Simulation summary

oxygen vacancy with incorporated hydrogen near the interface between amorphous Al2O3 and the amorphous InGaZnO4 beneath it, in the amorphous InGaZnO4, 1.6 Å away from interface 2 by HSE06 hybrid DFT (remark: one site in one model; includes a wider rearrangement of the stack; a lower structure may be missing; the passivant doesn't stay bonded at the defect; an unsure charge correction; its depth differs with its charge; not checked against measurements) => E_bind (> 0 if bound) relative to interstitial H 4.7 Å into amorphous InGaZnO4, EF at VBM (a-InGaZnO4) -0.43 eV, energy to release H to an interstitial site 4.7 Å into amorphous InGaZnO4, Fermi level at mid-gap of amorphous InGaZnO4 -0.43 eV, Eb(H) referenced to H interstitial 4.7 Å inside a-InGaZnO4, bound > 0, EF = EC of a-InGaZnO4 -0.43 eV